DFT results

According to GGA-PBEsol, a sheet of InSb3Se3TeS2 has a ΔE_mix vs. isostructural 2D InSb3Se3Te3 and 2D InSb3Se3S3 of 25.49 meV atom⁻¹.